First-principles data

o-hafnium oxide in Pca2$_1$, pair made of an Al dopant on a Hf site and a N dopant on an O site (Al$_{\mathrm{Hf}}$–N$_{\mathrm{O}}$), charge -1, spin 1/2, on the O site with 3 Hf at a mean 2.10 Å, about C1 symmetry, nucleus: O with 3 Hf at 2.04 to 2.14 Å, 2.88 Å from the atom with the most spin / r2SCAN on HSE06 geometries (remark: the electron may be partly the host's own) / ¹⁷O quadrupole coupling constant 1.80 MHz / spin density integrated over the atom's Voronoi cell 0.019 electrons